## slab model of the orthorhombic Pbcn HfO2 (111) surface (free-standing, 3 cation layers), indices based on a 4.9 × 5.7 × 5.2 Å unit cell, bare surfaces
LDA on r²SCAN+rVV10 geometries results
remark: not checked against measurements; it may have no barrier to the lower form; only metastable
E_surf (mean of both faces): 1.56 J/m^2
energy with respect to the bulk monoclinic (P21/c) phase: 963.9 meV per cation
magnitude of the vacuum potential step across the slab: 0.00 eV

## freestanding (010)-oriented antipolar Pbca ZrO2 thin film with a thickness of 6 cation layers, indexing cell 10.1 × 5.3 × 5.1 Å, biaxial strain: +3%, adsorbates: none
r²SCAN on r²SCAN+rVV10 geometries results
remark: not checked against measurements; it may have no barrier to the lower form; only metastable
E_surf (mean of both faces, relative to the equally strained crystal): 1.39 J/m^2
formation energy from unstrained monoclinic (P21/c) bulk: 496.4 meV per cation
magnitude of the vacuum potential step across the slab: 0.00 eV